Calculated properties

Within r²SCAN, the (100) surface of K2Mg2ZnO4 (C2/c) is found to have a surface formation energy of 0.8 J/m².

the Ta<sub>4</sub>C<sub>3</sub>(10-14) surface (R3m) was studied in r²SCAN, where its surface formation energy equals 2.8 J/m².

the GdMoO<sub>4</sub>Cl(010) surface (C2/m) was studied in r²SCAN, where its surface formation energy equals 0.4 J/m².

Within r2SCAN+rVV10, the t-platinum dibismuthide(0001) surface is found to have a surface formation energy of 0.4 J/m².

the Sc<sub>3</sub>Ir<sub>5</sub>Si<sub>2</sub>(111) surface (P4/mbm) was studied in r2SCAN+rVV10, where its surface formation energy equals 2.4 J/m².

Within r²SCAN, the Ag<sub>16</sub>Sn<sub>7</sub>WTe<sub>8</sub>S<sub>16</sub>(101) surface (Fmm2) (remark: may be polar) is found to have a surface formation energy of 0.3 J/m².

the CuV<sub>4</sub>O<sub>11</sub>(100) surface (Cm) was studied in r2SCAN+U+rVV10 (remark: may be polar), where its surface formation energy equals 0.8 J/m².

Within r2SCAN+rVV10, the (10-13) surface of HfSeS (P3m1) is found to have a surface formation energy of 0.5 J/m².

The (11-22) surface of hexagonal La2O3 (P-3m1) was studied in r2SCAN+rVV10, where its surface formation energy equals 1.2 J/m².

Within r²SCAN, the (311) surface of CaPt4Si2 (P42/mnm) is found to have a surface formation energy of 1.4 J/m².

Within r²SCAN, the AgHg<sub>2</sub>InS<sub>4</sub>(001) surface (I-42m) is found to have a surface formation energy of 0.2 J/m².

the CsCl-type yttrium monoantimonide(211) surface was studied in r2SCAN+rVV10, where its surface formation energy equals 0.7 J/m².